With r2SCAN, we obtain for Tl4S3 (Pnma) a shear modulus of 7 GPa and a Young's modulus of 18 GPa.
With r²SCAN+rVV10, we obtain for HgBe2Te3 (Cc) a shear modulus of 29 GPa and a Young's modulus of 74 GPa.
In experiments on La (dhcp, P63/mmc), the shear modulus is 14.3 GPa (300 K) and the Young's modulus is 38 GPa. With r²SCAN+rVV10, we obtain for La (P6/mmm) a shear modulus of 5 GPa and a Young's modulus of 14 GPa.
With r2SCAN, we obtain for MgAu2HfO4 (Pbcm) a shear modulus of 43 GPa and a Young's modulus of 116 GPa.
With r²SCAN+rVV10, we obtain for TaVO4 (P-421m) a shear modulus of 105 GPa and a Young's modulus of 275 GPa.
Calculations on Th2HfTaON5 (Pc) with r2SCAN yield a shear modulus of 115 GPa and a Young's modulus of 293 GPa.
Calculations on LiV2SbOF14 (Cc) with r²SCAN+U+rVV10 yield a shear modulus of 15 GPa and a Young's modulus of 35 GPa.
With r²SCAN+rVV10, we obtain for Ba6Bi4O (P4/mnc) a shear modulus of 19 GPa and a Young's modulus of 47 GPa.
Calculations on BaNb3O6 (P6_3/mcm) with r2SCAN yield a shear modulus of 68 GPa and a Young's modulus of 172 GPa.
Calculations on IrBe (Pm-3m) with r2SCAN yield a shear modulus of 143 GPa and a Young's modulus of 366 GPa.
Calculations on Mg4NiTe4 (R3m) with r²SCAN+rVV10 yield a shear modulus of 11 GPa and a Young's modulus of 30 GPa.
With r²SCAN+rVV10, we obtain for vacancy-ordered double perovskite K2TiCl6 (Fm-3m) a shear modulus of 11 GPa and a Young's modulus of 27 GPa.